## RbO4Cl in F-43m, +1.2% biaxial strain in the (001) plane
PBE0@PBE results
theoretical energy gap: 7.75 eV

## MgZn2O3 in P3m1, P3m1 order with 33% unlike pairs
GGA-PBE results
remark: doubtful: it includes the strain energy of another functional's geometry
E_form: -1.81 eV atom⁻¹

## ordered Ta2Mo0.5W0.5Co in P4/mmm, tetragonal, (110) in-plane biaxial strain of +1.5%
EAM (force field) results
total energy per atom referenced to zero strain: 2.670 meV atom⁻¹
direction-averaged in-plane stress σip (positive for tension): 1.835 GPa

## ordered CoGe0.25Si0.75 in P21, monoclinic
PET-OMat-S (machine-learned potential) results
mean atomic volume: 12.2 Å^3/atom